Calculated properties

Task: estimate the r²SCAN result for ScTiAu<sub>4</sub>Al<sub>2</sub> [P4/mmm, No. 123].
Answer: elastic shear modulus 31.5 GPa, modulus of elasticity in tension 87.9 GPa, Poisson's ratio (μ) 0.40, ρ<sub>calc</sub> 11.4 g/cm^3, modulus of hydrostatic compression 142 GPa and universal anisotropy 3.5

Q: What does r²SCAN give for Li<sub>2</sub>TlNbS<sub>4</sub> [I-42m, No. 121]?
A: The in-plane electron effective mass m*<sub>ab</sub> is 2.0 m_0 and the electron effective mass along the c axis is 1.3 m_0.

Q: What does r²SCAN give for Sc<sub>3</sub>Mg<sub>2</sub>Rh [Cmmm, No. 65]?
A: The worst-axis ρ<sub>0λ</sub> is 30.6 ×10⁻¹⁶ Ω m².

Task: estimate the r2SCAN+rVV10 result for Ca<sub>2</sub>MgBi<sub>2</sub> [Cmc2<sub>1</sub>, No. 36].
Answer: K/μ 1.54, longitudinal wave speed c<sub>L</sub> 3.30 km/s, transverse speed of sound 1.94 km/s, average sound velocity 2.15 km/s, characteristic Debye temperature Θ 204 K and minimum lattice contribution to the thermal conductivity 0.41 W/m-K

Task: estimate the r²SCAN result for VRh<sub>2</sub> [Pnma, No. 62].
Answer: average imaginary part of the interband relative permittivity (800–2500 nm) 49

Task: estimate the r²SCAN result for MnRhS<sub>4</sub> [P2<sub>1</sub>/c, No. 14].
Answer: 11 component of the elastic stiffness tensor in Voigt notation 391 GPa, 12 component of the elastic stiffness tensor in Voigt notation 52.6 GPa, 13 component of the elastic stiffness tensor in Voigt notation 48.5 GPa, 22 component of the elastic stiffness tensor in Voigt notation 388 GPa, 23 component of the elastic stiffness tensor in Voigt notation 43.9 GPa and 33 component of the elastic stiffness tensor in Voigt notation 389 GPa

Q: What does r2SCAN+rVV10 give for CsC<sub>6</sub>HO<sub>4</sub>Cl<sub>2</sub>·2H<sub>2</sub>O [P2<sub>1</sub>/c, No. 14]?
A: The 2p orbital population per O atom (occupied states) is 4.7, the centre of gravity of the occupied O 2p states with respect to the top of the valence band is -4.38 eV, the 3p orbital population per Cl atom (occupied states) is 5.1 and the centre of gravity of the occupied Cl 3p states with respect to the top of the valence band is -3.66 eV.

Q: What does r²SCAN give for Cu<sub>2</sub>InSn<sub>2</sub> [C2/c, No. 15]?
A: The Fermi-level density of states g(E<sub>F</sub>) in the presence of SOC is 0.30 per eV per atom.

Task: estimate the r²SCAN result for the Mössbauer hyperfine parameters of 119Sn in Hf<sub>3</sub>SnCN [P-3m1, No. 164].
Answer: isomeric shift of Sn referred to CaSnO<sub>3</sub> or SnO<sub>2</sub> 1.95 mm/s, Sn Mössbauer ΔE<sub>Q</sub> 2.20 mm/s, principal EFG component V<sub>zz</sub> at the Sn site -26.6 ×10²¹ V/m² and η of the EFG at Sn 0.00

Task: estimate the HSE06 result for LaCeS2F2 [P4mm].
Answer: calculated minimum direct band gap 2.17 eV

Task: estimate the r2SCAN+rVV10 result for Li2ThBr6 [P-31m].
Answer: 6d orbital population per Th atom (occupied states) 2.1, 5f orbital population per Th atom (occupied states) 0.6, centre of gravity of the occupied Th 5f states with respect to the top of the valence band -0.67 eV, 4p orbital population per Br atom (occupied states) 5.4 and centre of gravity of the occupied Br 4p states with respect to the top of the valence band -1.11 eV

Task: estimate the r²SCAN result for Y<sub>2</sub>NiS [Cmcm, No. 63].
Answer: worst-axis ρ<sub>0λ</sub> 68.8 ×10⁻¹⁶ Ω m²

Task: estimate the r²SCAN result for La2Zn4InSi3 [P-4m2].
Answer: L* value 80, color coordinate a* 0.00, CIELAB yellow-blue coordinate b* 0.00 and C* (CIELAB color) 0.00

Q: What does r²SCAN give for HfCrSi [P4/nmm, No. 129]?
A: The plasma frequency is 3.39 eV, the root-mean-square Fermi velocity is 4.26 ×10⁵ m/s, the product of resistivity and mean free path is 19.2 ×10⁻¹⁶ Ω m², the minimum plasma energy ħω_p is 1.98 eV, the maximum Drude plasma frequency is 3.91 eV and the ρλ product along the best axis is 14.5 ×10⁻¹⁶ Ω m².

Q: What does r2SCAN+rVV10 give for Ag<sub>2</sub>Ga<sub>2</sub>TeSe<sub>3</sub> [C2, No. 5]?
A: The VB1–VB2 splitting is 0.15 eV.

Task: estimate the r²SCAN result for TiMo2AlC2 [P63/mmc].
Answer: electronic density of states at the Fermi level N(E<sub>F</sub>) 0.48 per eV per atom

Q: What does r²SCAN give for TiTaPt<sub>2</sub> [P4/mmm, No. 123]?
A: The bare Drude plasma energy is 6.09 eV, the minimum unscreened plasma energy over polarizations is 6.03 eV, the lowest plasmon energy is 13.49 eV, the localized surface plasmon resonance quality factor −ε<sub>1</sub>/ε<sub>2</sub> at 633 nm is 0.24, the α<sub>s</sub> (opaque sample) is 39 % and the T<sub>vis</sub> of a 10 nm film is 19 %.

Task: estimate the r²SCAN result for Ca<sub>5</sub>Sn<sub>3</sub>H [I4/mcm, No. 140].
Answer: Fermi-level density of states g(E<sub>F</sub>) in the presence of SOC 0.66 per eV per atom

Q: What does r²SCAN give for ScAl<sub>3</sub> (scandium trialuminide) [I4/mmm, No. 139]?
A: The 450 nm reflectance is 56 %, the 550 nm reflectance is 62 %, the 633 nm reflectance is 60 % and the 650 nm reflectance is 59 %.

Task: estimate the r2SCAN+rVV10 shifted to the HSE06 gap result for SrCaAuSb [F-43m, No. 216].
Answer: direct optical absorption coefficient α at λ = 589 nm 61 per μm and ideal solar conversion efficiency of a 0.5 micron thick PV cell without phonon-assisted absorption 24.0 %

Task: estimate the r2SCAN+U result for Rb3CeF6 [P21/c].
Answer: fully spin-polarised energy range at the top of the valence band 4.68 eV and opposite-spin conduction band edge above the CBM 0.02 eV

Q: What does r2SCAN+rVV10 give for C<sub>14</sub>H<sub>12</sub>CuN<sub>2</sub>O<sub>8</sub>S<sub>2</sub> [P-1, No. 2]?
A: The principal EFG component V<sub>zz</sub> at the N site is 6.36 ×10²¹ V/m², the η of the EFG at N is 0.77, the magnitude of the N quadrupole coupling constant is 3.14 MHz, the maximum nitrogen nuclear quadrupole resonance (NQR) frequency is 2.97 MHz, the principal EFG component V<sub>zz</sub> at the Cu site is -15.2 ×10²¹ V/m² and the η of the EFG at Cu is 0.20.

Task: estimate the r²SCAN result for Ca<sub>3</sub>Ag<sub>4</sub>Ga<sub>4</sub> [Immm, No. 71].
Answer: real part of the dielectric constant at a wavelength of 633 nm -11 and absorptive part ε<sub>2</sub> of the complex permittivity for 633 nm light 9.6

Task: estimate the r²SCAN result for CaCuW2O8 [P-1].
Answer: valence-band separation E<sub>v1</sub> − E<sub>v2</sub> within the VBM spin channel 0.25 eV